DFT results

Calculations on a neutral tin monovacancy (next to 6 Se) in Cd2Sn2SSe3 (No. 160) (32-atom supercell, elemental reference states) with DFT-PBE (remark: doubtful: it includes the strain energy of another functional's geometry) yield an E_form of -0.03 eV.

With r²SCAN+D4, we obtain for ordered AlTe0.5Se0.5 (No. 187) a directionally averaged hole effective mass (harmonic mean) of 0.450 m₀, a Hill shear modulus of 15.90 GPa, a Hill Young's modulus EH of 39.62 GPa, a stiffness matrix element C11 of 85.95 GPa, a stiffness matrix element C12 of 22.31 GPa and a stiffness matrix element C13 of 7.42 GPa.

Calculations on neutral antisite indium on the aluminum sublattice in ScInGaAlN4 (No. 10) (32-atom supercell, elemental reference states) with DFT-PBE (remark: doubtful: it includes the strain energy of another functional's geometry) yield an E_form of 4.02 eV.

With PBE+D3, we obtain for a 2D sheet of CuSnO2 (remark: doubtful) a work function of 4.53 eV.

Calculations on a (110)-oriented surface of C54 titanium disilicide (d_slab = 8.2 Å) with vdW-DF-C09 yield an average DOS within approximately ±0.2 eV of the Fermi level of 0.552 states/eV per atom.

Calculations on a neutral Pt-on-Al antisite in W2PtCuAl8 (P4/mmm) (24-atom cell, from the pure elements) with DFT-r2SCAN yield an E_form of 1.02 eV.

Calculations on a 2D sheet of Bi3SbAs2Se3Te6 with revTPSS (remark: doubtful) yield an ionization energy of 5.52 eV.

Calculations on a (010)-oriented surface of Ag3CuSn2 (No. 71) (d_slab = 8.4 Å) with DFT-PBE yield a work function of 4.16 eV.

With DFT-PBEsol, we obtain for a neutral N vacancy (next to 2 Mo and 4 Ti) in TiMoN2 (C2/m) (32-atom cell, from the pure elements) an E_form of 3.36 eV.

Calculations on C substituting for N (site 2 of 3) in Sc3InN4 (Fmmm) (1 in 16) with DFT-PBE yield a unit-cell edge length a of 6.410 Å, a unit-cell parameter b of 9.225 Å, a c lattice constant of 12.94 Å, an average nearest-neighbor distance at the 6-coordinate dopant site of 2.294 Å and a ΔV_atom/V_atom of 0.701 %.

Calculations on a (110)-oriented film of aluminum monophosphide (with a thickness of about 10 Å) with HSE06@PBE yield a calculated band gap of 1.68 eV.

With vdW-DF-cx, we obtain for a neutral O vacancy (site 2 of 2) in GeSiO4 (C2221) (24-atom cell) a calculated largest eigenvalue gap in the neighborhood of the Fermi level of 4.296 eV and a calculated HOMO-LUMO energy gap ΔEHL of 4.296 eV.

With DFT-r2SCAN, we obtain for P substituting for Sn in ZrPdSn (F-43m) (1 in 8) a unit-cell edge length a of 6.320 Å, an average nearest-neighbor distance at the 4-coordinate dopant site of 2.651 Å and a ΔV_atom/V_atom of -1.758 %.

With DFT (LDA), we obtain for a neutral oxygen monovacancy (next to 1 Cd and 5 Mg) in Mg2CdO3 (No. 139) (supercell of 30 atoms) a calculated largest eigenvalue gap in the neighborhood of the Fermi level of 1.832 eV and a calculated HOMO-LUMO energy gap ΔEHL of 1.832 eV.

Calculations on a neutral interstitial xenon atom in SiS2-type beryllium dibromide (supercell of 30 atoms) with HSE06@PBE yield a calculated largest eigenvalue gap in the neighborhood of the Fermi level of 5.911 eV and a calculated HOMO-LUMO energy gap ΔEHL of 5.911 eV.

Calculations on a (110)-oriented surface of Mg2SO (No. 123) (d_slab = 9.7 Å) with PBE0@PBE yield a CBM depth below vacuum of 1.81 eV.

Calculations on the (11-20) surface of SrCu2Ga (R-3m) (6.3 Å film) with DFT-r2SCAN (remark: doubtful: it includes the strain energy of another functional's geometry) yield a γ_surf of 1.04 J m-2.

With r²SCAN+rVV10, we obtain for a bismuth substitutional on molybdenum (site 2 of 3) in a sheet of TaMo3Se8 (on 1 of 9 sublattice sites) a work function of 5.40 eV.

With DFT-HSE06, we obtain for a (11-20)-oriented surface of TiSi3C4 (No. 156) (d_slab = 7.8 Å) a CBM depth below vacuum of 3.73 eV.

Calculations on the (10-10) surface of RbC8 (P6/mmm) (12.8 Å film) with MACE-MPA-0 (machine-learned potential) yield a γ_surf of 2.36 J m-2.

With DFT-PBE, we obtain for a neutral Cr vacancy in HfZrCrN3 (P3m1) (24-atom cell) an average DOS within approximately ±0.4 eV of the Fermi level of 0.278 states/eV per atom, a spin polarisation of the electronic states near the Fermi level of -20.31 %, a total magnetization of the cell of 5.071 Bohr magnetons and a largest on-site spin moment of 1.923 Bohr magnetons.

Calculations on a (010)-oriented surface of aluminum orthotantalate (No. 60) (d_slab = 16.9 Å) with HSE06@PBE yield a CBM depth below vacuum of 3.13 eV.

Calculations on ordered LiCl0.75Br0.25 (No. 166) with MACE-MPA-0 (machine-learned potential) yield an average volume per atom of 18.2 Å^3/atom.

With DFT (LDA), we obtain for a (001)-oriented film of calcium dichloride (with a thickness of about 10 Å) an ionization energy of 6.96 eV.